Within HSE06, ordered CdSe₀.₅Te₀.₅ (P3m1, No. 156) is found to have a theoretical smallest direct gap of 1.230 eV. Ag₂CuIn (P3m1, No. 156) was studied in GGA-PBEsol, where its density of states within about 0.4 eV of the Fermi energy equals 0.300 states/eV per atom. Within LDA, MnO₆RbV (Imma, No. 74) (biaxially strained by +1.5% in the (100) plane) is found to have an a-axis lattice constant of 6.665 Å, a lattice parameter b of 6.994 Å, a unit cell dimension c of 9.764 Å, a theoretical density of 4.193 g/cm3, a mean NN distance of 1.934 Å and a shortest Mn nearest-neighbour distance of 1.756 Å. KAgTe (P4/nmm) was studied in PET-MAD-S 1.6+D3(BJ) (machine-learned potential) (remark: without LO-TO splitting), where its ω_max(Γ) equals 140 cm⁻¹. O₆Pb₂TaZr (P4/mmm, No. 123) was studied in r²SCAN, where its theoretical density equals 9.336 g/cm3, its mean NN distance equals 2.197 Å, its a-axis lattice constant equals 5.821 Å, its unit cell dimension c equals 4.108 Å and its avg. NN distance at the Pb site (12 neighbors) equals 2.909 Å. Within HSE06@PBE, ordered Mg₀.₅Zn₀.₅S₀.₅Se₀.₅ (P3m1, No. 156) is found to have a theoretical smallest direct gap of 2.598 eV. Within rev-vdW-DF2, MoSe₈Sn₂V (Pm, No. 6) (biaxially strained by +1.6% in the (001) plane) is found to have a density of states within about 0.4 eV of the Fermi energy of 0.430 states/eV per atom, a strain energy of 2.253 meV atom⁻¹ and a mean in-plane stress (negative in compression) of 0.893 GPa. Within GGA-PBE, FeNiO₆Si₂ (R-3, No. 148) (biaxially strained by +2% in the (0001) plane) is found to have an a-axis lattice constant of 5.146 Å, a unit cell dimension c of 14.53 Å, a theoretical density of 3.987 g/cm3, a mean NN distance of 1.714 Å, a shortest Ni nearest-neighbour distance of 2.148 Å and a maximum distance from Ni to its first-shell neighbors of 2.148 Å.